Q: What does GGA-PBEsol give for a (101)-cut slab of Mg5 Zr4 (about 8 Å thick ({103} on the underlying tetragonal axes), with Cd for the outermost Mg)?
A: The density of states within about 0.2 eV of the Fermi level is 0.885 states/eV per atom.

Q: What does EV93 give for the (100) La1 O3 V1 surface in Pnma, no. 62 (5.5 Å film) (remark: not the ground state)?
A: The density of states within about 0.2 eV of the Fermi level is 0.342 states/eV per atom, the spin polarisation near the Fermi level is 99.81 % and the largest spin moment on one atom is 1.730 μB.